Calculated properties

Task: estimate the r²SCAN result for orthorhombic Ba2Fe3O7 (Cmc2_1, #36).
Answer: maximum on-site magnetic moment 3.48 μ_B, saturation magnetisation μ_0M_s 0.00 T and energy of the lowest non-ferromagnetic order relative to the ferromagnetic state -455 meV per magnetic atom

Q: What does r²SCAN give for a (231)-oriented tetragonal Co4Pt surface (I4/m, #87)?
A: The electron work function is 4.65 eV.

Q: What does r2SCAN+rVV10 give for trigonal GeSe2 (P-3m1, #164) (without spin polarization)?
A: The mass density is 5.55 g/cm3, the E_coh per atom is 3.33 eV/atom and the DOS at E_F is 0.075 per eV per atom.
As measured, GeSe2 (amorphous) has a density of 4.16 g/cm³ (293 K). As measured, GeSe2 (phase not stated) has a cohesive energy of 3.14 eV per atom (heats of formation).

Q: What does r2SCAN+rVV10 give for cubic Ag2AlIO6 (Fm-3m, #225)?
A: The ΔH_f is -0.91 eV/atom.